Calculated properties

HSE06 (relaxed in HSE06) predicts that H_i in a-In-Zn-O (In:Zn = 5:1) (Δμ = 0 relative to ½H2, EF = CBM, sample 7 with 174 atoms) (remark: a learned potential made the glass; not checked against measurements) has a formation energy at the most stable site in charge state +1 of -1.56 eV, a lowest formation energy over sites at charge -1, considering only hydride configurations at -1 of 0.94 eV and a lowest formation energy over all sites for a hydroxyl next to two trapped electrons at charge -1 of 0.68 eV.

HSE06 predicts that oxygen vacancy in amorphous indium–zinc oxide (In:Zn atomic ratio 2:1) (Δμ = 0 relative to ½O2, EF = CBM, sample 7 with 168 atoms) (remark: a learned potential made the glass; not checked against measurements) has a formation energy at the most stable site in charge state +2 of 1.41 eV and a formation energy at the most stable site in charge state 0 of 2.25 eV.

r²SCAN gives H at an interstitial site in amorphous InGaZnO4 formed by cooling at 270 K/ps (Δμ = 0 relative to ½H2, EF = CBM, sample 4 with 168 atoms) (remark: a learned potential made the glass; not checked against measurements; includes a lasting rearrangement of the glass) a lowest formation energy over all sites for a hydroxyl next to two trapped electrons at charge -1 of -0.21 eV.

HSE06 gives an O vacancy in amorphous In-Ga-Zn oxide (In:Ga:Zn = 2:1:2) (161-atom sample no. 5, Fermi level at the conduction band minimum, against ½O2) (remark: a learned potential made the glass; not checked against measurements; corrected for the glass's own relaxation) a formation energy at the most stable site in charge state +2 of 1.70 eV.

DD-PBE0 gives oxygen vacancy in amorphous gallium–zinc oxide (Ga:Zn atomic ratio 1:1) (Δμ = 0 relative to ½O2, EF = CBM, sample 8 with 162 atoms) (remark: a learned potential made the glass; not checked against measurements) a formation energy at the most stable site in charge state +2 of 3.76 eV and a formation energy at the most stable site in charge state 0 of 3.07 eV.

HSE06 gives H_i in a-In-Ga-Zn-O (In:Ga:Zn = 2:1:1) (Δμ = 0 relative to ½H2, EF = CBM, sample 5 with 171 atoms) (remark: a learned potential made the glass; not checked against measurements; includes a lasting rearrangement of the glass) a lowest formation energy over all sites for a hydroxyl next to two trapped electrons at charge -1 of 0.05 eV.

DD-PBE0 predicts that H_i in a-Ga-Zn-O (Ga:Zn = 5:1) (Δμ = 0 relative to ½H2, EF = CBM, sample 7 with 174 atoms) (remark: a learned potential made the glass; not checked against measurements; includes a lasting rearrangement of the glass) has a lowest formation energy over all sites for a hydroxyl next to two trapped electrons at charge -1 of -0.40 eV.

HSE06 (relaxed in HSE06) gives a-Ga2O3 with interstitial H (Δμ = 0 relative to ½H2, EF = CBM, sample 3 with 180 atoms) (remark: a learned potential made the glass; not checked against measurements; includes a lasting rearrangement of the glass) a lowest formation energy over all sites for a hydroxyl next to two trapped electrons at charge -1 of 0.05 eV.

r²SCAN gives oxygen vacancy in amorphous gallium–zinc oxide (Ga:Zn atomic ratio 2:1) (Δμ = 0 relative to ½O2, EF = CBM, sample 6 with 168 atoms) (remark: a learned potential made the glass; not checked against measurements) a formation energy at the most stable site in charge state +2 of 3.57 eV.

DD-PBE0 predicts that an O vacancy in amorphous In-Ga-Zn oxide (In:Ga:Zn = 1:3:2) (168-atom sample no. 4, Fermi level at the conduction band minimum, against ½O2) (remark: a learned potential made the glass; not checked against measurements; corrected for the glass's own relaxation) has a formation energy at the most stable site in charge state +2 of 3.50 eV and a formation energy at the most stable site in charge state 0 of 2.32 eV.

r²SCAN gives H_i in a-In-Ga-O (In:Ga = 1:5) (Δμ = 0 relative to ½H2, EF = CBM, sample 5 with 180 atoms) (remark: a learned potential made the glass; not checked against measurements) a formation energy at the most stable site in charge state +1 of -0.66 eV and a lowest formation energy over sites at charge -1, considering only hydride configurations at -1 of 0.53 eV.

HSE06 gives oxygen vacancy in amorphous indium–gallium oxide (In:Ga atomic ratio 2:1) (Δμ = 0 relative to ½O2, EF = CBM, sample 7 with 180 atoms) (remark: a learned potential made the glass; not checked against measurements) a formation energy at the most stable site in charge state +2 of 1.37 eV and a formation energy at the most stable site in charge state 0 of 2.46 eV.

DD-PBE0 gives oxygen vacancy in 2:3:1 amorphous In-Ga-Zn oxide (In:Ga:Zn cation ratio) (Δμ = 0 relative to ½O2, EF = CBM, sample 4 with 174 atoms) (remark: a learned potential made the glass; not checked against measurements) a formation energy at the most stable site in charge state 0 of 2.61 eV.

HISS gives H_i in a-In-Ga-Zn-O (In:Ga:Zn = 3:1:2) (averaged over samples, EF at the CBM, relative to ½H2) (remark: a learned potential made the glass; not checked against measurements) a formation energy at the most stable site in charge state +1 of -0.97 eV and a lowest formation energy over sites at charge -1, considering only hydride configurations at -1 of 0.34 eV.

r²SCAN gives H_i in a-In-Ga-Zn-O (In:Ga:Zn = 1:2:1) (Δμ = 0 relative to ½H2, EF = CBM, sample 5 with 171 atoms) (remark: a learned potential made the glass; not checked against measurements) a formation energy at the most stable site in charge state +1 of -0.79 eV and a lowest formation energy over sites at charge -1, considering only hydride configurations at -1 of 0.29 eV.

HSE06 (relaxed in HSE06) predicts that oxygen vacancy in amorphous indium–gallium oxide (In:Ga atomic ratio 1:2) (Δμ = 0 relative to ½O2, EF = CBM, sample 1 with 180 atoms) (remark: a learned potential made the glass; not checked against measurements) has a formation energy at the most stable site in charge state 0 of 2.55 eV.

HISS predicts that an O vacancy in amorphous In-Ga-Zn oxide (In:Ga:Zn = 3:2:1) (174-atom sample no. 5, Fermi level at the conduction band minimum, against ½O2) (remark: a learned potential made the glass; not checked against measurements) has a formation energy at the most stable site in charge state +2 of 3.28 eV and a formation energy at the most stable site in charge state 0 of 2.73 eV.

HSE06 predicts that H_i in a-In-Ga-Zn-O (In:Ga:Zn = 2:1:3) (averaged over samples, EF at the CBM, relative to ½H2) (remark: a learned potential made the glass; not checked against measurements) has a formation energy at the most stable site in charge state +1 of -1.27 eV and a lowest formation energy over sites at charge -1, considering only hydride configurations at -1 of 0.73 eV.

DD-PBE0 gives H_i in a-In-Ga-O (In:Ga = 3:1) (Δμ = 0 relative to ½H2, EF = CBM, sample 5 with 180 atoms) (remark: a learned potential made the glass; not checked against measurements) a formation energy at the most stable site in charge state +1 of -1.13 eV, a lowest formation energy over sites at charge -1, considering only hydride configurations at -1 of 0.74 eV and a lowest formation energy over all sites for a hydroxyl next to two trapped electrons at charge -1 of -0.12 eV.

HSE06 predicts that H_i in a-In-Ga-Zn-O (In:Ga:Zn = 4:2:3) (Δμ = 0 relative to ½H2, EF = CBM, sample 6 with 168 atoms) (remark: a learned potential made the glass; not checked against measurements) has a formation energy at the most stable site in charge state +1 of -1.12 eV and a lowest formation energy over sites at charge -1, considering only hydride configurations at -1 of 0.71 eV.

HSE06 predicts that oxygen vacancy in amorphous indium–gallium oxide (In:Ga atomic ratio 1:1) (Δμ = 0 relative to ½O2, EF = CBM, sample 6 with 180 atoms) (remark: a learned potential made the glass; not checked against measurements) has a formation energy at the most stable site in charge state +2 of 1.93 eV and a formation energy at the most stable site in charge state 0 of 2.65 eV.

r²SCAN predicts that oxygen vacancy in 5:1:6 amorphous In-Ga-Zn oxide (In:Ga:Zn cation ratio) (Δμ = 0 relative to ½O2, EF = CBM, sample 7 with 162 atoms) (remark: a learned potential made the glass; not checked against measurements; corrected for the glass's own relaxation) has a formation energy at the most stable site in charge state +2 of 1.39 eV.

r²SCAN predicts that oxygen vacancy in 1:1:2 amorphous In-Ga-Zn oxide (In:Ga:Zn cation ratio) (Δμ = 0 relative to ½O2, EF = CBM, sample 5 with 162 atoms) (remark: a learned potential made the glass; not checked against measurements) has a formation energy at the most stable site in charge state +2 of 2.54 eV and a formation energy at the most stable site in charge state 0 of 2.63 eV.

HSE06 predicts that H_i in a-In-Zn-O (In:Zn = 1:2) (Δμ = 0 relative to ½H2, EF = CBM, sample 6 with 156 atoms) (remark: a learned potential made the glass; not checked against measurements) has a formation energy at the most stable site in charge state +1 of -1.18 eV and a lowest formation energy over sites at charge -1, considering only hydride configurations at -1 of 0.72 eV.